Computed values

crystal & system & functional & remark & result \\
\hline
dimerized Si(100)-(2×1) surface saturated with one H atom per dimer atom & reaction B2H6 → B2H5* + H* (opening one of the surface's Si-Si bonds), lateral cell area 1.18 nm², under 10 Pa of gas & transition-state theory on optB88-vdW//r2SCAN+rVV10 & r2SCAN+rVV10 missed its lab check on sticking probabilities; a lower path may exist; with estimated vibrations & log10 of the rate constant from the adsorbed state in s⁻¹ at 250 °C -14.5 \\
adsorbed layer of Br atoms on Mo(321) & in-plane cell area 1.11 nm² & rev-vdW-DF2 & - & adsorbate formation energy averaged over the layer, 8.1 nm⁻², with the chemical potential set by Br$_2$(g) -2.61 eV; adsorbate formation energy averaged over the layer, 9.0 nm⁻², with the chemical potential set by Br$_2$(g) -2.43 eV; adsorbate formation energy averaged over the layer, 10.8 nm⁻², with the chemical potential set by Br$_2$(g) -2.18 eV \\